Computed values

formula	symmetry	method	density of states within about 0.2 eV of the Fermi level [states/eV per atom]
Ru5Ni	R32	HSE06	0.726